DFT results

| Formula | Space group | Case | Method | Remark | Result | observed |
|---|---|---|---|---|---|---|
| MgAgP | F-43m | neutral magnesium vacancy (VMg), 24-atom cell, chemical potentials of the pure elements | WC | doubtful: it includes the strain energy of another functional's geometry | formation energy 2.01 eV | - |
| CaY2Au2CuIn3(110) surface | Amm2 | film thickness 7.1 Å | PET-OMat-S (machine-learned potential) | - | specific surface energy 0.98 J/m^2 | - |
| Bi2SOTe | I-4m2 | - | r2SCAN | - | excess enthalpy over a mechanical mixture of I4/mmm Bi2O2Te and I4/mmm Bi2S2Te 191.1 meV per atom | - |
| BaIrIn2 | Cmcm | (001) surface, 8.1 Å film | HSE03+SOC | - | work function φ 3.44 eV | - |
| SrPt2CuGa(100) surface | I-4m2 | film thickness 8.3 Å | HSE06 | - | work function φ 3.53 eV | - |
| MoRh2(001) surface | Pnma | film thickness 8.2 Å | r2SCAN | - | mean nearest-neighbour distance 2.554 Å; geometric slab thickness excluding atomic radii 6.924 Å; shortest interatomic distance 2.515 Å | - |
| HfPt4Se10 | P-3m1 | neutral Pt vacancy (site 1 of 2), 45-atom cell | HISS | - | density of electronic states g(E) within roughly 0.4 eV on either side of the Fermi level 0.068 states/eV per atom | - |
| Cr2SbTe6(11-20) surface | P-31m | film thickness 3.5 Å | r2SCAN | not the ground state; doubtful | spin polarization ratio near the Fermi energy 84.95 % | - |
| VMoMnFeAl(11-20) surface | R3m | film thickness 4.1 Å | r2SCAN | - | mean nearest-neighbour distance 2.256 Å; geometric slab thickness excluding atomic radii 2.493 Å; shortest interatomic distance 2.109 Å | - |
| TaGe2 (tantalum digermanide) | P3212 | gallium atom occupying a germanium lattice site (GaGe), on 1 of 18 sublattice sites | PBEsol | - | density of electronic states g(E) within roughly 0.4 eV on either side of the Fermi level 0.319 states/eV per atom | - |
| stannite copper zinc tin selenide | - | rhenium atom occupying a copper lattice site (ReCu), on 1 of 8 sublattice sites | HSE06 | doubtful: the moment doesn't fit the electron count, so bands are partly filled on this k-mesh | calculated largest Eg near the Fermi energy 0.247 eV; calculated gap between the highest occupied and lowest unoccupied levels 0.000 eV; net magnetic moment of the simulation cell (spin only) 1.25 μ_B; highest spin magnetic moment among all atomic sites 0.490 μ_B | undoped Cu2ZnSnSe4 (I-4): band gap 1.04 eV |
| Lu2Ge2O7 (lutetium digermanate) | C2/m | chlorine atom occupying an oxygen lattice site (ClO) (site 3 of 3), on 1 of 21 sublattice sites | r²SCAN+D3(BJ)-ATM | doubtful: it includes the strain energy of another functional's geometry | substitutional energy 3.73 eV | - |